Simulation summary

According to v2-sregTM, Rh₂Zn(001) in I4/mmm (5.5 Å slab) has a vacuum work function of 5.12 eV.

At the DFT (r2SCAN) level, Hf₂N₆Sc₃Zr(010) in C2/m (9.5 Å slab) shows an average nearest-neighbour interatomic distance of 2.169 Å, a film thickness t from the outermost nuclear positions of 7.861 Å and a shortest interatomic distance of 2.124 Å.

According to r2SCAN+SOC, Ag substituting for Ti (7-fold site) in Ti3B4 in C2/m (1 in 15) has a DOS within ~0.4 eV of EF of 0.348 states/eV per atom.

According to MS2, CsCl-type InRh in Pm-3m has a DOS within ~0.4 eV of EF of 0.503 states/eV per atom.

At the PET-OMat-S (machine-learned potential) level, a carbon-for-nitrogen substitution (site 1 of 2) in N₃OTi₈ in C2/m (1 of 9 replaced) shows a substitution energy E_sub of 1.86 eV.

At the DFT-PBEsol level, a (11-20) film of KScSe2 (about 14 Å thick (on the ordered crystal's own axes), with Rb for the outermost K) shows an E_vac − E_CBM of 2.68 eV.

At the DFT (r2SCAN) level, Cl₃KMn(100) in P4/mbm (10.3 Å slab) (remark: not the ground state) shows a largest atomic spin magnetic moment of 4.556 Bohr magnetons.

At the GAM level, CuIn₅ in I4/mcm (remark: doubtful: it includes the strain energy of another functional's geometry) shows a formation energy from the elements of 0.14 eV atom⁻¹.

At the DFT (LDA) level, a phosphorus-for-sulfur substitution (site 1 of 2) in S₃Sc₂ in C2/c (1 of 30 replaced) shows a total spin magnetic moment of the cell of 1 Bohr magnetons and a largest atomic spin magnetic moment of 0.273 Bohr magnetons.

At the TM level, a neutral Y vacancy (next to 4 Se and 2 Si) in Y2SiSe in P4/mmm (32-atom cell) shows a DOS within ~0.4 eV of EF of 0.374 states/eV per atom.

At the vdW-DF-cx level, a neutral lanthanum vacancy in IrLaPRhSn in P4/nmm (30 atoms per supercell, pure elements as reference) (remark: doubtful: it includes the strain energy of another functional's geometry) shows an E_f of 5.27 eV.

According to DFT (r2SCAN), RuSeTe in P2₁/c has a calculated energy gap of 0.73 eV.